Simulation summary

According to r²SCAN + SOC + Boltzmann transport with a constant mean free path, Bi₂Cu₂O₄Se₂Y (space group I4/mmm) (r2SCAN structure) (remark: the same calculation in r2SCAN missed its lab check; so anisotropic that a polycrystal's value can lie far from the mean; numerically unsure, as it hardly conducts in one direction) has an initial slope dρ_H/dB of the ordinary Hall resistivity for B ∥ a at 295 K (negative if electron-like) of -6.11 ×10⁻¹⁰ m³/C, an ordinary Hall resistivity per unit field ρ_H/B at 295 K for weak B along c (negative for electron-like conduction) of 9.94 ×10⁻¹⁰ m³/C and an orientationally averaged weak-field ordinary Hall coefficient at 295 K of -0.761 ×10⁻¹⁰ m³/C.
At the r²SCAN+rVV10 level, the removal of one surface atom as SiF4(g) on F-bearing a-SiO₂ in a rearranged geometry after 1:2 exchange of O for F at 2.8 O sites/nm² (1.45 nm² cell) (remark: not checked against measurements; an upper bound; one patch of a glass that a learned potential made) shows an energy of removal at the most favourable site found, using surface ligands where any are needed of 3.77 eV.
According to HSE06 on r²SCAN+rVV10 geometries, polar orthorhombic (Pca2_1) HfO₂, Y on 6.25% of cation sites, Ce on 3.12% of cation sites, compensating O vacancies on 1.56% of O sites (stress-free, one quasi-random Hf29Y2CeO63 cell) (remark: not checked against measurements) has a calculated E_g (counting any defect levels) of 3.54 eV.
At the rev-vdW-DF2 level, imidazole adsorbed on W(110), with half a layer of O in threefold hollows (2×1) (coverage 0.88 per nm², intact) (remark: at best metastable, as a reacted form is lower in r2SCAN+rVV10) shows a shortest N_ads–W_surf bond distance of 2.25 angstrom.
According to scalar-relativistic r²SCAN, an isolated neutral V–Zn atom pair (lowest electronic state found) has a ΔE from the lowest to the next-lowest electronic configuration found at R = 1 Å of 0.27 eV, a ΔE from the lowest to the next-lowest electronic configuration found at R = 1.1 Å of 0.16 eV, a ΔE from the lowest to the next-lowest electronic configuration found at R = 1.2 Å of 0.20 eV, a ΔE from the lowest to the next-lowest electronic configuration found at R = 1.3 Å of 0.33 eV, a ΔE from the lowest to the next-lowest electronic configuration found at R = 1.4 Å of 0.53 eV and a ΔE from the lowest to the next-lowest electronic configuration found at R = 1.5 Å of 0.67 eV.
At the HSE06 level, chromium at the hafnium position (CrHf) in monoclinic HfO₂ (space group P2₁/c) (charge -1, spin 3/2, about C1 symmetry, nucleus: Hf with 7 O at 2.04 to 2.24 Å, 3.09 Å from the atom with the most spin) shows an atomic spin population (Voronoi partitioning) of 0.002 electrons and a d-orbital spin population in the atom's PAW sphere of 0.001 electrons.
At the harmonic transition-state theory on r²SCAN+rVV10//rev-vdW-DF2 level, the reaction acac* + CH3OH* → Hacac* + CH3O* on Ir(111) (Hacac: acetylacetone (enol), acac: acetylacetonate) (remark: the same calculation in rev-vdW-DF2 missed its lab check on barriers) shows a log10 of the forward rate constant in s⁻¹ at 200 °C, per site at unit coverages of 10.4, a log10 of the forward rate constant in s⁻¹ at 300 °C, per site at unit coverages of 10.8 and a log10 of the forward rate constant in s⁻¹ at 400 °C, per site at unit coverages of 11.2.
According to RPBE//r²SCAN+rVV10, the reaction Br* + H* → HBr(g) (recombinative desorption) at the two atoms of one dimer (Ge-Br and Ge-H) on Ge(001)-(2×1):H surface, apart from the reacting sites (2.56 nm² cell) (remark: r2SCAN+rVV10 missed its lab check on barriers; the saddle may be that of another motion) has an activation energy of 1.59 eV, a barrier for the back reaction of the adsorbed products of -0.01 eV and an overall energy barrier including desorption (largest rise from any state to a later one) of 1.61 eV.